{"formula": "RbTlSe3", "sg": "P21/c", "case": "(120) surface", "xc": "DFT-r2SCAN", "γ_surf [J/m²]": 0.12}
{"formula": "Zr2CoP", "sg": "P21/m", "xc": "r2SCAN+rVV10", "maximum atomic magnetic moment μ_max [Bohr magnetons]": 0.79, "μ_0M [T]": 0.00, "absolute DOS spin polarization at E_F [%]": 0.00, "energy of the lowest non-ferromagnetic order relative to the ferromagnetic state [meV per magnetic atom]": -10}
{"formula": "(111) W3Sr5O14 surface", "sg": "#9", "xc": "DFT-r2SCAN", "remark": "may be polar", "γ_surf [J/m²]": 0.96}
{"formula": "VTi2O5", "sg": "#15", "xc": "DFT-HSE06", "calculated VBM–CBM gap [eV]": 1.32}
{"formula": "(10-10) RuCoNb surface", "sg": "#194", "xc": "DFT-r2SCAN", "workfunction [eV]": 3.92}
{"formula": "(010) RhNbTe5 surface", "sg": "#63", "xc": "r2SCAN+rVV10", "γ_surf [J/m²]": 0.21}
{"formula": "HfOS", "sg": "#198", "xc": "DFT-r2SCAN", "enthalpy of formation [eV/atom]": -2.83}
{"formula": "Sc2Ba3O6", "sg": "#139", "xc": "DFT-HSE06", "V/N [Å³/atom]": 16.7}
{"formula": "Co3Fe5", "sg": "#229", "xc": "DFT-r2SCAN", "G-modulus [GPa]": 121, "Young's modulus E [GPa]": 304}
{"formula": "Ga4GeSb2Te", "sg": "#82", "xc": "r2SCAN+rVV10", "V/N [Å³/atom]": 27.3}
{"formula": "Y5P4S", "sg": "#139", "xc": "r2SCAN+rVV10", "enthalpy of formation [eV/atom]": -2.02}
{"formula": "InTa3", "sg": "#225", "xc": "DFT-r2SCAN", "G-modulus [GPa]": 31, "Young's modulus E [GPa]": 88}
{"formula": "(110) L21 GaTaNi2 surface", "case": "no spin", "xc": "DFT-r2SCAN", "workfunction [eV]": 4.54}
{"formula": "Nd3Sb2Se", "sg": "#71", "xc": "r2SCAN+rVV10", "G-modulus [GPa]": 40, "Young's modulus E [GPa]": 101}
{"formula": "(011) Zr2HfN4 surface", "sg": "#36", "xc": "DFT-r2SCAN", "γ_surf [J/m²]": 1.94}
{"formula": "CaSrGe", "sg": "#62", "xc": "DFT-HSE06", "calculated VBM–CBM gap [eV]": 0.86}